Computed values

With DFT (r2SCAN), we obtain for BaSrCa4Ru8Si8 (P-42m) a formation energy of -0.65 eV/atom.